- Fe3CoPtNi (P4mm): EAM (force field) (remark: doubtful: it relaxed to a cell whose proportions differ from the given one's by over 8%) frequency of the lowest Γ-point optical mode (negative values denote imaginary frequencies) 108.2 cm-1
- CdPd5AlGa (I4mm): PET-OMat-S (machine-learned potential) frequency of the lowest Γ-point optical mode (negative values denote imaginary frequencies) 93.63 cm-1
- C$_{12}$H$_{12}$O$_{4}$ (C2/m): rVV10 frequency of the lowest Γ-point optical mode (negative values denote imaginary frequencies) 33.81 cm-1
- Y$_{2}$PdZnO$_{6}$ (R-3): MACE-MPA-0 (machine-learned potential) frequency of the lowest Γ-point optical mode (negative values denote imaginary frequencies) 126.4 cm-1
- Pd$_{8}$CuAg (P4/m): MACE-MPA-0 (machine-learned potential) frequency of the lowest Γ-point optical mode (negative values denote imaginary frequencies) 92.81 cm-1
- ZrRu$_{2}$N (P4/nmm): HSE12s (remark: doubtful) frequency of the lowest Γ-point optical mode (negative values denote imaginary frequencies) -68.21 cm-1
- Pt$_{5}$Ru (Cmmm): PBEsol frequency of the lowest Γ-point optical mode (negative values denote imaginary frequencies) 102.8 cm-1, R(589 nm) 75.86 %, refractive index at a wavelength of 589 nm 2.386, refractive index at a wavelength of 193 nm 1.148, extinction coefficient k at 193 nm 1.467
- CH$_{3}$SiNO (Pnma), pressurized to 4 GPa: rVV10 frequency of the lowest Γ-point optical mode (negative values denote imaginary frequencies) 73.52 cm-1
- Rh$_{4}$NiPt$_{5}$ (P3m1): PET-OMat-S (machine-learned potential) frequency of the lowest Γ-point optical mode (negative values denote imaginary frequencies) 14.09 cm-1
- Zr$_{5}$Ru$_{4}$Co (P4/mmm): SevenNet-l3i5 (machine-learned potential) frequency of the lowest Γ-point optical mode (negative values denote imaginary frequencies) 31.04 cm-1
- Ag$_{7}$Pb (Fm-3m): vdW-DF-C09 frequency of the lowest Γ-point optical mode (negative values denote imaginary frequencies) 57.71 cm-1
- CaIn$_{2}$O$_{4}$ (Fd-3m): BEEF-vdW frequency of the lowest Γ-point optical mode (negative values denote imaginary frequencies) 90.26 cm-1
- Hf$_{3}$ZrS$_{2}$Se$_{6}$ (P3m1): MACE-MPA-0+D3(BJ) (machine-learned potential) frequency of the lowest Γ-point optical mode (negative values denote imaginary frequencies) 12.97 cm-1
- RbAg$_{2}$PS$_{4}$ (I-42m): PET-OMat-S (machine-learned potential) frequency of the lowest Γ-point optical mode (negative values denote imaginary frequencies) 19.12 cm-1
- Al$_{4}$SbAs$_{3}$ (Amm2): PBEsol frequency of the lowest Γ-point optical mode (negative values denote imaginary frequencies) 52.72 cm-1
- TaNbCo$_{2}$Si$_{4}$ (P-4m2): PET-OMat-S (machine-learned potential) frequency of the lowest Γ-point optical mode (negative values denote imaginary frequencies) -122.0 cm-1